DFT results

r²SCAN run on Si solute atom at the [1-10]-axis Σ11 symmetric tilt CSL boundary on the (113) plane of fcc Al, substituted for the most compressed Al atom, one solute atom per 0.93 nm² of grain boundary (remark: this method missed its lab check) finished: segregation energy from a substitutional site in bulk Al (negative if bound) = 0.00 eV
r²SCAN run on silicon at the coincidence-lattice interface of aluminum (111) with the titanium-terminated (111) face of TiN, 1 solute per 0.90 nm², 13:12 surface unit cell match, twist angle 16.1°, TiN strain -1.7% and -1.7% (remark: not checked against measurements; an idealized interface, with no sites tried inside the TiN) finished: segregation energy from a substitutional site in bulk Al (negative if bound) (most stable site) = -0.63 eV
r²SCAN run on Sn at the coincidence interface of Al(111) with Al2-terminated α-Al2O3(0001), 1 solute per 0.83 nm², 3:1 surface unit cell match, twist angle 30°, Al2O3 strain 2.8% and 2.8% (remark: not checked against measurements; an idealized interface, with no sites tried inside the Al2O3; the interface's composition is only metastable) finished: segregation energy from a substitutional site in bulk Al (negative if bound) (most stable site) = -0.31 eV